compound  space group  functional  remark  result
Y2Pd3PtGa4 intermetallic  P-4m2  r²SCAN  -  σ_abs/V for a small spherical nanoparticle in water at λ = 400–700 nm 27 μm²/μm³; σ_abs/V for a small spherical nanoparticle in water at λ = 700–1350 nm 4.6 μm²/μm³
eveite AsHMn2O5  -  r²SCAN+U  -  B/G 2.51; longitudinal wave speed cL 5.52 km/s; transverse wave speed cT 2.82 km/s; mean acoustic wave velocity 3.16 km/s; θ_Debye 399 K; minimum phonon thermal conductivity 1.1 W m-1 K-1
CaPd4Pt2 intermetallic  I4/mmm  r²SCAN  -  Ca-3d N(EF) per eV per Ca atom 0.086; Pd-4d N(EF) per eV per Pd atom 0.89; Pt-5d N(EF) per eV per Pt atom 1.27
MgZr5Zn3 intermetallic  P63/mcm  r²SCAN  -  dNN(Zr–Zn) 2.77 Å; first-neighbor distance r(Mg–Mg) 2.95 Å; first-neighbor distance r(Zr–Zr) 2.95 Å
Er4O26S4Te4  P-1  HSE  4f levels left out  calculated smallest direct gap 5.17 eV; calculated energy gap including spin-orbit interaction 5.14 eV; calculated spin-orbit-corrected direct band-gap energy 5.14 eV
MgAg2Ga4 intermetallic  Imm2  r²SCAN  -  Bader partial charge averaged over Mg sites 1.55 e; Bader partial charge averaged over Ag sites -0.37 e; Bader partial charge averaged over Ga sites -0.20 e
rubidium thallium selenide (Rb2Tl2Se3)  C2/m  r²SCAN+rVV10  -  average volume of rubidium atoms by Bader partitioning 29.5 Å³; average volume of thallium atoms by Bader partitioning 31.6 Å³; average volume of selenium atoms by Bader partitioning 41.2 Å³
K7SrGd2B15O30  R32  r²SCAN  -  in-plane (ab) electron effective mass 0.66 m₀; me*[001] 0.63 m₀